crystal; symmetry; case; functional; result
Sn₂F₃I; Cmcm; -; DD-PBE0; calculated VBM–CBM gap 3.75 eV
calcium magnesium hydride (CaMg₂H₆); P4/mmm; biaxial ε∥ = +2.4%, (110) plane; r²SCAN; mean atomic volume 12.2 Å³ per atom